Computed values

With r2SCAN+rVV10, we obtain for Sr8N4S (F-43m, No. 216) (at 300 K) a wavenumber below which vibrational modes carry 50% of the heat current of 37 1/cm and a wavenumber below which vibrational modes carry 90% of the heat current of 119 1/cm.

Calculations on Ca2InSbO6 (C2/m, No. 12) with DFT-r2SCAN (remark: has imaginary modes) yield a frequency of the most unstable phonon mode of -134 1/cm, an upper limit of the phonon spectrum of 763 1/cm and a frequency of the highest longitudinal optical (LO) mode at the Γ point of 763 1/cm.